We ran detailed balance with unit sticking on optB88-vdW//rev-vdW-DF2 on SiBrCl3 adsorbate on NbSi2(10-12), Si-terminated (remark: the same calculation in rev-vdW-DF2 missed its lab check on binding energies) and found that its lg(k_des/s⁻¹) at T = 200 °C is 11.3, its lg(k_des/s⁻¹) at T = 300 °C is 12.1 and its lg(k_des/s⁻¹) at T = 400 °C is 12.7.